Calculated properties

- AuTi4Zn (P4/mmm, #123), (110)-oriented surface, 8.5 Å film: DFT-HSE06 (remark: doubtful: it includes the strain energy of another functional's geometry) surface energy σ 2.19 J m-2
- B2Li3O6Sc (P2_1/c, #14), Si at the B position, 1 in 8: DFT-PBEsol cell spin magnetic moment 1 μB, maximum site-projected spin moment 0.203 μB